Calculated properties

triclinic barium nitride (BaN<sub>4</sub>) in No. 2 / r²SCAN / rigidity modulus: 18.2 GPa / Young's modulus E: 47.5 GPa / Poisson ratio (ν): 0.31 / ρ: 3.88 g/cm³ / modulus of hydrostatic compression: 39.5 GPa / universal elastic anisotropy (A<sub>U</sub>): 2.1
triclinic BaAg(SO<sub>4</sub>)<sub>2</sub> in No. 2 / r²SCAN / shortest S–O distance: 1.46 Å / shortest Ag–O distance: 2.19 Å / shortest Ba–O distance: 2.88 Å